Simulation summary

Formula & Case & Method & Remark & net Al GPC at 200 °C [atoms/nm²] & net Ti GPC at 200 °C [atoms/nm²] \\
\hline
TiAl thermal ALD recipe (first pulse: Ti(C$_{6}$H$_{6}$)$_{2}$, second pulse: Al(CH$_{3}$)$_{3}$, substrate: Al-terminated γ-TiAl(110)) & doses: 10 Pa for 2 s then 100 Pa for 10 s, with 5 s purges & a mean-field microkinetic model on RPBE//rev-vdW-DF2 (worse than guessing on published processes) & this model missed its lab check; the model has no sink for the precursor's carbon, so any that stays limits growth; saturation is unsure, as dense layers rebuild the surface; no growth of TiAl, with solid TiC favoured; that may be false, as this functional puts deposition too far uphill; not yet steady & 0.016 & 0.00 \\